DFT results

Crystal  Space group  Theory  Computed E_gap [eV]
Cs2Se3  Cmc2_1  DFT-HSE06  1.65